Computed values

* reaction Rh(Me-amd)(CO)2* → Rh(CO)2* + Me-amd* on Rh(111) precovered with 10.2 O per nm², 1.57 nm² cell, Me-amd: N,N'-dimethylacetamidinate: rev-vdW-DF2 (remark: this method missed its lab check on clean surfaces' barriers; DFT didn't follow the whole path; it binds differently on the clean surface) energy of the transition state less that on the clean surface, both relative to the gas 2.52 eV
* the reaction chd* → cyclo[CH2CHCHCHCHCH]* + H* on Mo(110) precovered with 10.7 O per nm², 1.12 nm² cell, chd: 1,3-cyclohexadiene: RPBE//rev-vdW-DF2 (remark: the layer has a lower arrangement that the search missed; the layer rearranges into a higher form than its reference, and a lower one may exist) energy of the transition state less that on the clean surface, both relative to the gas 1.01 eV